EAM (force field) predicts that MoFe4 intermetallic (space group #87) has a mean atomic volume of 12 Å³/atom. DFT (LDA) predicts that Pd12Au3Bi intermetallic (space group #123) has an electronic DOS in a window of about ±0.4 eV centered on the Fermi energy of 1.128 states/eV per atom. DFT-r2SCAN gives K2NiF4-type Sr2CrO4 a net spin moment of 0.3 μB/atom. MACE-MPA-0+D3(BJ) (machine-learned potential) predicts that a (010)-oriented surface of bismuth gallium oxide BiGaO3 (space group #26) (thickness t = 17.6 Å) has a specific surface energy of 1.1 J/m^2. DFT-HSE06 predicts that a (010)-oriented surface of IrIn3 intermetallic (space group #62) (thickness t = 8.3 Å) (remark: doubtful: it includes the strain energy of another functional's geometry) has a specific surface energy of 1.0 J/m^2. DFT-r2SCAN predicts that Mo4Ru5Rh3Co4 (space group Fmm2) (remark: doubtful: it includes the strain energy of another functional's geometry) has an enthalpy of formation of 0.0 eV atom⁻¹. HSEsol gives a Zr_{Sc} center (next to 1 Co and 7 Ir) in Sc3Ir2Co intermetallic (space group #164) (Zr doping level: 16.7%) an electronic DOS in a window of about ±0.4 eV centered on the Fermi energy of 0.248 states/eV per atom, a net spin magnetization integrated over the cell of 1.553 μB and a maximum site-projected spin moment of 1.647 μB. DFT (LDA) gives a slab cut parallel to the (10-10) plane of Y3Ni2CuAl3 intermetallic (slab thickness of about 12 Å, surface indexed in the ordered cell) an electronic DOS in a window of about ±0.2 eV centered on the Fermi energy of 0.799 states/eV per atom. DFT-PBEsol predicts that a Hf_{Fe}^0 center in hafnium iron platinum antimonide Hf2FePtSb2 (space group #122) (pure-element reservoirs, 24-atom supercell) has an E_form of 5.1 eV. PET-OMat-S (machine-learned potential) gives Cd2Zn6SeS5Te2 (space group #8) a bulk modulus B0 of 54 GPa. HSE12 gives the magnesium lead selenide Mg3Pb4Se7 (space group #12) a computed minimum vertical band gap of 1.866 eV and a directionally averaged hole effective mass (harmonic mean) of 0.330 mₑ. r2SCAN+D3(BJ) gives the (110) surface of ZrPdIn2 (space group P4/mmm) (4.5 Å film) a specific surface energy of 1.4 J/m^2. DFT (LDA) predicts that Sc6Ge2PS3 (space group #2) has an electronic DOS in a window of about ±0.4 eV centered on the Fermi energy of 0.275 states/eV per atom. DFT-HSE06 gives an Au_{Fe} center in iron boride FeB (space group #63) (1 in every 12 substituted) an electronic DOS in a window of about ±0.4 eV centered on the Fermi energy of 0.212 states/eV per atom, a spin polarisation near the Fermi level of -25.28 %, a net spin magnetization integrated over the cell of 31.61 μB and a maximum site-projected spin moment of 3.120 μB. HSEsol gives a (001)-oriented surface of ZrInSn intermetallic (space group #63) (thickness t = 4.2 Å) (remark: doubtful) an electronic DOS in a window of about ±0.2 eV centered on the Fermi energy of 0.213 states/eV per atom. DFT-HSE06 gives a Zr_{Nb} center in NbMoRu6 intermetallic (space group #123) (1 in every 4 substituted) a substitution energy of 0.0 eV.